Calculated properties

Calculations on the (11-20) facet of CsZnInCl6 in P312 (d_slab = 9.7 Å) with DFT-HSE06 yield a computed energy gap of 4.92 eV.

With SOGGA, we obtain for the (10-11) facet of Cu7Al6 in R-3m (d_slab = 8.3 Å) a work function of 4.57 eV.

Calculations on Gd substituting for La (14-fold site) in La3Ir2 in R-3 (1 in every 18 substituted) with DFT-PBEsol yield an electronic density of states near the Fermi level (within about 0.4 eV) of 0.802 states/eV per atom, a spin polarization near the Fermi level of -0.75 %, a net spin magnetic moment per cell of 7.135 Bohr magnetons and a largest atomic spin magnetic moment of 6.995 Bohr magnetons.

With DFT-r2SCAN, we obtain for Cl substituting for S (4-fold site) in CaBiS2Br in C2/m (1 in every 12 substituted) a ΔE_sub of 0.09 eV.

Calculations on Si substituting for Al in MgAu4Zn2Al in R-3m (1 in every 4 substituted) with DFT-HSE06 (remark: doubtful: it includes the strain energy of another functional's geometry) yield a ΔE_sub of 1.69 eV.

With rVV10, we obtain for an atomically thin sheet of ZrV2Te6 in C2/m (1 layer thick) (remark: doubtful: the cells may differ in a second way, such as a distortion that only some of them made, so their differences needn't come from the stated change) a total magnetic moment per atom of 0.30 Bohr magnetons per atom.

Calculations on Y3NiIn2Ga3 in P-62m with DFT-PBEsol yield a volume of 20.6 Å3/atom.

With r2SCAN50, we obtain for P substituting for Bi in FrRb2Au3Bi2 in R-3m (1 in every 8 substituted) a computed largest spacing between adjacent energy levels near the Fermi level of 3.532 eV and a computed energy gap between occupied and unoccupied states of 3.532 eV.

Calculations on a neutral native Sn interstitial in SrZnGa2Sn in Imm2 (25-atom supercell, referenced to the pure elements) with DFT-HSE06 (remark: doubtful: it includes the strain energy of another functional's geometry) yield a ΔEf of 3.44 eV.

With DFT-PBEsol, we obtain for the (11-20) facet of InAl2NAs2 in P3m1 (d_slab = 5.8 Å) an E_vac − E_CBM of 4.53 eV.

With DFT-r2SCAN, we obtain for a neutral N-site vacancy (site 2 of 5) in Nb5WCN5 in Cm (36-atom supercell, referenced to the pure elements) a ΔEf of 3.20 eV.

Calculations on a neutral N vacancy (site 1 of 3) in B3N2P in C222 (72-atom cell) with r2SCAN+D3(BJ) yield a net spin magnetic moment per cell of 1 Bohr magnetons and a largest atomic spin magnetic moment of 0.075 Bohr magnetons.

With DFT-r2SCAN, we obtain for YAl3N4 in Pm-3m a me* of 0.34 mₑ.

Calculations on Sn substituting for Ge in Ca2GeS4 in Ama2 (1 in every 4 substituted) with revTPSS yield a computed largest spacing between adjacent energy levels near the Fermi level of 2.813 eV and a computed energy gap between occupied and unoccupied states of 2.813 eV.

With DFT-PBEsol, we obtain for Hf substituting for Ag in AgBC4N4 (silver tetracyanoborate) in P-43m (1 in every 4 substituted) a net spin magnetic moment per cell of 1 Bohr magnetons and a largest atomic spin magnetic moment of 0.183 Bohr magnetons.

With optPBE-vdW, we obtain for a neutral native Sn interstitial in BaCuSn in P63/mmc (24-atom supercell, referenced to the pure elements) (remark: doubtful: it includes the strain energy of another functional's geometry) a ΔEf of 0.22 eV.